Simulation summary

DD-RSH-CAM predicts that the Au<sub>Zr</sub> defect in m-ZrO<sub>2</sub> has a distance from the Au atom to its nearest neighbour, O (charge -3) of 1.98 Å and a displacement of the Au atom from the lattice site (charge -3) of 1.21 Å.